polar orthorhombic (space group No. 29, Pca2_1) Hf$_{0.5}$Zr$_{0.5}$O$_{2}$ containing W on 6.25% of cation sites and compensating cation-site vacancies on 3.12% of cation sites, stress-free, one quasi-random Zr15Hf14W2O64 cell | r2SCAN+rVV10 | mean Bader net atomic charge on tungsten 3.13 e | mean Bader net atomic charge on hafnium 2.73 e | mean Bader net atomic charge on zirconium 2.69 e | mean Bader net atomic charge on oxygen -1.32 e